Calculated properties

UPdSb2 (space group P4/nmm) / mBEEF / density of states within about 0.4 eV of the Fermi level: 0.894 states/eV per atom / largest spin moment on one atom: 2.179 μB
La2Pd3AuSb4 (space group P-4m2), V_Sb⁰ (site 2 of 3), 30-atom simulation cell, with respect to the elemental phases / DFT-HSE06 (remark: doubtful: it includes the strain energy of another functional's geometry) / formation energy: 1.02 eV
ZrRh3Ge2 (space group P6_3/mmc), (10-10) surface plane, 11.0 Å thick layer / DFT-HSE06 (remark: doubtful: it includes the strain energy of another functional's geometry) / surface energy: 2.08 J/m²
w-InN, Cr_In, 1/24 substitution / DFT-r2SCAN / lattice constant a: 3.533 Å / lattice constant c: 5.709 Å / mean distance from the doped site to its 4 nearest neighbours: 1.903 Å / change in volume per atom: -1.054 %
Hg2OCl (space group P-1), Ga substituting for Hg (2-fold site), 1 in 16 / DFT-r2SCAN (remark: doubtful) / substitution energy: -1.26 eV
V2Te3, Bi substituting for Te (site 1 of 3) in a sheet, 5.56% Bi / DFT-PBEsol / work function: 4.55 eV
Rb2ReCl6 (space group Fm-3m), (111) surface plane, 5.7 Å thick layer / DFT-PBEsol (remark: not the ground state) / ionization energy: 5.22 eV
ZnReF6 (space group R-3), (11-20) surface plane, 12.9 Å thick layer / GAM / largest spin moment on one atom: 2.429 μB
PtAu3 (space group Pmm2), Pd_Au (site 1 of 3), 1/24 substitution / DFT-HSE06 / substitution energy: -0.34 eV
AuCu2Zn (space group I-4m2) / OFR2 / density of states within about 0.2 eV of the Fermi level: 0.294 states/eV per atom / mean Fermi velocity: 11.13 10⁵ m/s
ordered GaSb0.25P0.75 (space group P6_3mc) / B3LYP (remark: doubtful: it includes the strain energy of another functional's geometry) / energy of mixing from GaP and GaSb in the P63mc structure: 49.12 meV/atom
Ti4NbN4 (space group I4/m), (100) surface plane, 6.7 Å thick layer / DFT-r2SCAN / density of states within about 0.2 eV of the Fermi level: 0.599 states/eV per atom